Calculations on one CH4 molecule in a-C:H network whose H atomic fraction is 36% (represented by C96H54) with r²SCAN on r²SCAN+rVV10 geometries (remark: not checked against measurements; the glass is a bond-switching model) yield an insertion energy at the most favorable site (from the gas phase, negative when bound, median across 5 cells) of 0.00 eV.
Calculations on the Si + K system (two neutral atoms in free space) (lowest electronic state found, relative to the separate atoms) with scalar-relativistic Hartree-Fock (remark: not checked against measurements) yield an energy relative to the separated atoms at R = 1.6 Å of 10.20 eV, an energy relative to the separated atoms at R = 1.8 Å of 5.922 eV, an energy relative to the separated atoms at R = 2 Å of 3.552 eV, an energy relative to the separated atoms at R = 2.2 Å of 1.503 eV, an energy relative to the separated atoms at R = 2.4 Å of 0.201 eV and an energy relative to the separated atoms at R = 2.6 Å of -0.549 eV.
With unimolecular rate theory on PBE0-D3(BJ), we obtain for gaseous MoO2F2 (10 Pa in 100 Pa of N2) (remark: the same calculation in ωB97M-V missed its lab check on main-group rates) a log10 of the upper limit to the total single-step unimolecular decomposition rate in s⁻¹ at 100 °C of -57.9, a log10 of the upper limit to the total single-step unimolecular decomposition rate in s⁻¹ at 200 °C of -42.2, a log10 of the upper limit to the total single-step unimolecular decomposition rate in s⁻¹ at 300 °C of -32.2 and a log10 of the upper limit to the total single-step unimolecular decomposition rate in s⁻¹ at 400 °C of -25.2.
Calculations on the electron-attachment-induced cleavage of vapor-phase CFClBr2 into neutral CFClBr and the atomic bromine anion with CCSD(T)//ωB97X-D3(BJ) (remark: not checked against measurements) yield a 0 K thermochemical limit for the reaction of -0.75 eV.
With r²SCAN+rVV10, we obtain for wurtzite ZnO with In on 4.17% of the cation sites and compensating vacancies on 2.08% of the cation sites (stress-free, one quasi-random Zn45In2O48 cell) (remark: not checked against measurements) an ε11^S (static, ⊥ c) of 8.95 and a static dielectric constant parallel to c at constant strain, ε∥^S of 11.05.
With PBEsol, we obtain for the surface step with line direction [1-12] on the (110) plane of Cu (Fm-3m) (unreconstructed, one layer high, from the vicinal (13 11 -1) surface with terraces 12.4 Å wide, for the Cu atom with 8 neighbours within 3.03 Å) an outward relaxation perpendicular to the vicinal surface relative to the bulk-terminated position of -0.02 Å, an average bond length change relative to bulk of -1.1 % and a centre of the occupied d band (εd − EF) of -2.47 eV.
Calculations on the reaction AsH3(g) → AsH2* + H* (dissociative adsorption) at the two atoms of one dimer (bare Si and bare Si) on clean Si(001)-(2×1) with one Sn substituted at the closest like top-layer site that is not bonded to the reaction site (2.36 nm² cell) with RPBE//r²SCAN+rVV10 (remark: not checked against measurements) yield a ΔE_rxn from the separated reactants to the product of -1.80 eV.
With r²SCAN+rVV10, we obtain for wz-Zn0.67Mg0.33O with a cation-site Be concentration of 16.7% (stress-free, one quasi-random Zn24Mg16Be8O48 cell, single domain) (remark: not checked against measurements) a piezoelectric tensor component e33 of 1.44 C/m², a piezoelectric tensor component e31 of -0.64 C/m², a piezoelectric tensor component e15 of -0.44 C/m² and an effective piezoelectric stress coefficient e31,f of a clamped film of -1.40 C/m².